DFT results

Zn2SnO4 (P4122) containing 7.7×10²⁰ cm⁻³ substitutional H on O sites (1.56% site fraction), periodic array of neutral dopants, site beside 3 Zn and 1 Sn, at the undoped r2SCAN lattice, a competing form, moved to the site beside 2 Zn and 2 Sn, site symmetry 1 by r2SCAN (remark: not checked against measurements) => energy relative to the preferred form with site symmetry 1 0.38 eV, mean nearest-neighbor distance of H 2.240 Å, shortest nearest-neighbor distance of H 2.005 Å, longest nearest-neighbor distance of H 2.542 Å, displacement of H from the lattice site 0.24 Å